Computed values

## Ge11Si5 (P1), As incorporated on the Ge sublattice (site 1 of 11), sublattice concentration 1/44
LAK results
calculated widest gap near the Fermi level: 1.016 eV
calculated gap between filled and empty levels: 0.000 eV

## Ta2Co (I4/mcm), Pb incorporated on the Co sublattice, sublattice concentration 1/8
r²SCAN results
density of states within about 0.4 eV of the Fermi level: 0.864 states/eV per atom

## AgBrCl (P2_1/m), two-dimensional (2D) nanosheet, 2 layers thick
r2SCAN+D4 results
calculated band gap: 0.0 eV

## Ti3In (Fm-3m)
HSE results
net magnetic moment: 0.6 μB/atom